DFT results

With HSE06 (on a learned potential's structure, coarse mesh), we obtain for a Σ11(332) grain boundary in Mo a boundary energy of 2.144 J/m².